Within rev-vdW-DF2 with HSE06 band edges, F-site S in cubic calcium difluoride (CaF₂) (Fm3̄m, cubic) (Δμ_i = 0 for all elements, relative to the elemental phases) (remark: not checked against measurements) is found to have a formation energy with the Fermi level at midgap of 7.35 eV and a favored charge state for the Fermi level at the gap center of 0.00 e.
Within HSE06 (partly with r²SCAN force constants) + T-matrix and Boltzmann transport, interstitial B in zinc-blende aluminium arsenide (defects of charge +1 at 1 × 10²⁰ cm⁻³, no scattering by free electrons or holes) (remark: the same calculation in r2SCAN missed its lab check on dopants that give free carriers; the defect's scattering is probably a little low; from a small supercell, whose images affect the defect strongly) is found to have a κ_ph at 300 K for a 20 nm phonon-boundary scattering length of 6.78 W/(m·K), a κ_ph at 300 K for a 100 nm phonon-boundary scattering length of 13.5 W/(m·K) and a κ_ph at 300 K for a 1000 nm phonon-boundary scattering length of 21.9 W/(m·K).
Within B3LYP-D4/C-PCM with no outer waters, aqueous [In(CH3N5)(OH)(H2O)4]²⁺ (octahedral, singlet, ligand bound by 1 ring N, protonated at ring N; ligand, in any protonation state: 5-aminotetrazolate) is found to have a highest harmonic vibrational frequency of 3805 cm^-1.
a parallel bilayer of SnSe2 on HfSe2 midway between AbC AbC and AbC BcA stacking (stacking sequence read from the bottom up, capital letters denote anions, lattice-matched by strain) was studied in rev-vdW-DF2 (remark: not checked against measurements), where its potential step (top vacuum minus bottom vacuum) equals -51.0 mV.
F₂ on an otherwise clean Co(0001) surface (coverage 1.19 per nm², reacted: split into 2 × F (on Co), 1 F-F bond opened) was studied in r²SCAN+rVV10, where its summed Bader charge over the original adsorbate atoms equals -1.42 e, its ΔΦ_ads equals 0.23 eV and its absolute Hirshfeld spin moment of the adsorbate equals 0.22 μB.
the C11b WSi2(110) / 7 atomic planes of N-terminated rock-salt TaN(111) / C11b WSi2(110) junction (listed from the bottom up, matched at 3:7:3 surface cells, strained by up to 3.4%, each crystal's close-packed rows turned from the last one's by 19° then 19°) was studied in PBEsol + SOC + Landauer transport (remark: the same calculation in r2SCAN missed its lab check on sharp joins of pure metals; an idealized interface; a layer is distorted or partly rebuilt; sensitive to the cell, as the crystal has few channels; a lower structure may exist), where its resistance–area product (RA) equals 30.4 fΩ m², its average probability of electron reflection equals 80.5 % and its G/A (Landauer) equals 0.02650 ×10¹⁵ S/m².
the reaction SiI3* → SiI2* + I* on Si-terminated TaSi2(10-12) was studied in harmonic transition-state theory on r²SCAN+rVV10//rev-vdW-DF2 (remark: the same calculation in rev-vdW-DF2 missed its lab check on barriers), where its 200 °C forward rate constant, log10(k/s⁻¹) equals 11.8, its 300 °C forward rate constant, log10(k/s⁻¹) equals 12.0 and its 400 °C forward rate constant, log10(k/s⁻¹) equals 12.1.
Within r2SCAN meta-GGA, O-site Cl next to O-site N in baddeleyite (zirconium(IV) oxide) (ground-state configuration in each charge state) (remark: not checked against measurements) is found to have a relaxation volume in charge state 0 of 4.6 Å³, a strain derivative of the formation energy in charge state 0 under tensile biaxial strain in the (001) plane of -254 meV/% and a formation energy change per unit tensile strain under [100] uniaxial stress, defect charge 0 of -20 meV/%.
Within HSE06 hybrid DFT, an O-on-N antisite next to a N monovacancy in orthorhombic disilicon dinitride oxide (Si₂N₂O) (Cmc2₁, orthorhombic) (ground-state configuration in each charge state) (remark: the supercell may bias an open shell's anisotropy; its two charges lie on unlike sites or axes; not checked against measurements) is found to have a CTL (-1/-2) referenced to the valence band edge, cell volume changed hydrostatically by -1.5% of 5.544 eV, a CTL (-1/-2) referenced to the valence band edge, cell volume changed hydrostatically by +1.5% of 5.464 eV, an ε(-1/-2) − E_VBM at -2% biaxial (001) strain of 5.519 eV, an ε(-1/-2) − E_VBM at +2% biaxial (001) strain of 5.618 eV, a thermodynamic transition level ε(-1/-2) relative to the valence band maximum, uniaxial stress along [100] giving -1% strain of 5.530 eV and a thermodynamic transition level ε(-1/-2) relative to the valence band maximum, uniaxial stress along [100] giving +1% strain of 5.455 eV.
Within r2SCAN meta-GGA, hexagonal tantalum(III) nitride (TaN) (P6̄m2, hexagonal) (WC structure, sheared on the (112̄2) plane in the [1̄1̄23] direction, all other stresses zero) is found to have an effective elastic constant of the slowest sound wave at shear strain γ = 24.5% of 53.8 GPa.
Within LAK ΔSCF on r²SCAN geometries, a Zn atom (neighbours O at 1.88, 1.92, 2.06 and 2.08 Å; nearest metal Zn at 3.03 Å; 2.51 Å from the defect) at interstitial H (charge +1; as a hydroxyl; nearest metals Zn at 2.5 Å, Ga at 2.5 Å, In at 2.6 Å, In at 3.4 Å and In at 3.4 Å) in amorphous form of InGaZnO₄ (remark: not checked against measurements; a learned potential made the glass; without the cell's charged background, about 0.2 eV higher per unit of positive charge) is found to have a Zn 2p binding energy relative to the average for zinc in the defect-free film of 0.02 eV.
Within PBE0-D3(BJ)/SMD//B3LYP-D4 with no outer waters, the aqueous half-reaction [MoCl(OH)3(H2O)2] + H⁺ + e⁻ ⇌ [MoCl(OH)2(H2O)3] (remark: the same calculation in ωB97M-V/SMD missed its lab check; the method's mean absolute error on like measurements is 0.38 V) is found to have an E° vs SHE of -0.38 V.